| Compound | Case | Theory | Remark | Result |
|---|---|---|---|---|
| (-111) surface of monoclinic ZrO2, hydroxylated with 2.3 terminal and 2.3 bridging OH plus 2.3 H2O per nm² | reaction O-H* + Si2Cl6 → O-Si(SiCl3)Cl2* + HCl (first ligand exchange; SiCl3 = trichlorosilyl), A_cell = 1.33 nm² | r2SCAN+rVV10 | - | change in zero-point energy upon adsorption, before any reaction 0.01 eV |
| bare silicon (111) surface, 2×2 adatom–rest-atom reconstruction | etch step SOCl2(g) → Cl (on 1 Si) + SOCl (on 1 Si) (SOCl2 breaking its S-Cl bond), 1.54 nm² slab cell | r2SCAN+rVV10 | - | ZPE correction to E_ads before reaction 0.01 eV; zero-point vibrational energy correction to the reaction energy, separated reactants to product 0.02 eV |
| hydroxylated rutile SnO2 (110) surface with terminal and bridging OH densities of 4.7 and 4.7 nm⁻² respectively | reaction O-Sn(NMe2)3* + O3 → O-Sn(NMe2)2(NMeCH2-OOOH)* (oxidant's insertion; following O-H* + Sn(NMe2)4 → O-Sn(NMe2)3* + HNMe2; the grafted Sn is bonded to one O and one OH of the surface), in-plane supercell area 1.29 nm² | r2SCAN+rVV10 | an electron probably moves on adsorption; sensitive to the slab's thickness; the starting surface has a lower form; the surface has already gained unpaired spins | ZPE(adsorbed state before reaction) − ZPE(separated reactants) 0.02 eV |
| a-Si3N4 with 4.3 NH2/nm² and 4.3 NH/nm² | etch step (*N)2(*NH)Si(NH2) + HF(g) → (*N)2(*NH)SiF + NH3(g) (HF replacing NH2, with a neighbouring group of the surface as the proton's relay), Si site, reactant r(Si-N) = 1.71, 1.71, 1.81, 1.85 Å, rupture of the 1.71 Å bond, A_cell = 1.16 nm² | r2SCAN+rVV10 | a proton is already shared or passed in the adsorbed state; one patch of a glass that a learned potential made; one site of one small amorphous model; the surface is metastable, as it has a lower form | ΔE_ZPE of adsorption into the pre-reaction state 0.12 eV |
| H/Si0.5Ge0.5(100)-(2×1) with 1 H on every dimer atom | reaction Si-H* + Sn(NMe2)4 → Si-Sn(NMe2)3* + HNMe2 (ligand exchange on a hydrogen-ended surface), in-plane supercell area 1.22 nm² | r2SCAN+rVV10 | one random arrangement of the alloy | ZPE(adsorbed state before reaction) − ZPE(separated reactants) 0.01 eV; ΔZPE of reaction (separated reactants → separated products) 0.09 eV |
| otherwise H-terminated Ge(001)-(2×1) | reaction PH2C(CH3)3(g) → PH2* + C(CH3)3* (dissociative adsorption) at the two atoms of one dimer (bare Ge and bare Ge), in-plane supercell area 2.56 nm² | r2SCAN+rVV10 | - | ZPE(adsorbed state before reaction) − ZPE(separated reactants) 0.03 eV; zero-point vibrational energy (ZPVE) correction to the reaction energy of the product relative to the separated reactants -0.02 eV |
| bare AlN (11-20) surface | reaction SiH2Cl2(g) → SiH2Cl* + Cl* (dissociative adsorption; SiH2Cl goes to the N atom and Cl to the Al atom) at two bonded surface atoms (bare Al and bare N), A_cell = 1.07 nm² | r2SCAN+rVV10 | - | change in zero-point energy upon adsorption, before any reaction 0.04 eV; zero-point energy correction to ΔE_rxn (separated reactants → product) 0.03 eV |
| clean m-HfO2(-111) | reaction AlCl3 → AlCl2* + Cl* (dissociative adsorption), A_cell = 1.31 nm² | r2SCAN+rVV10 | - | change in zero-point energy upon adsorption, before any reaction 0.05 eV; zero-point energy correction to ΔE_rxn (separated reactants → product) 0.06 eV |
| hydroxylated bixbyite In2O3(111), with 3.4 bridging OH per nm² | reaction OH* + H2S → SH* + H2O (surface group's replacement), 1.78 nm² cell | r2SCAN+rVV10 | - | ZPE(adsorbed state before reaction) − ZPE(separated reactants) 0.08 eV |
| fluorinated wurtzite ZnO(10-10) (11.9 F nm⁻²) | etch step HF(g) → F (on 3 Zn) + H (on 1 O), with the surface's O-Zn parted (HF splitting its H-F bond, starting over Zn and O), A_cell = 1.34 nm² | r2SCAN+rVV10 | the surface is metastable, as it has a lower form | ΔE_ZPE of adsorption into the pre-reaction state 0.08 eV; change in zero-point energy from the separated reactants to the product 0.11 eV |
| amorphous SiO2 with 4.1 F per nm² | etch step (*O)SiF3 + H(g) → *OH + SiF3(g) (H• breaking the last Si-O back bond, from the O side; once the site has reacted with 2 HF), at a site where one Si atom starts bonded to F at 1.56, F at 1.57, F at 1.57, O at 1.60 Å, 1.45 nm² cell | r2SCAN+rVV10 | one patch of a glass that a learned potential made; one site of one small amorphous model; the surface is metastable, as it has a lower form | ZPE correction to E_ads before reaction 0.03 eV; ΔZPE of reaction (separated reactants → separated products) 0.21 eV |
| anatase TiO2 (101) surface without adsorbates | etch step SF4(g) → F (on 1 Ti) + SF3 (on 1 O) (SF4 breaking its S-F bond), A_cell = 1.16 nm² | r2SCAN+rVV10 | the adsorbed state has already changed a bond | ΔE_ZPE of adsorption into the pre-reaction state 0.02 eV |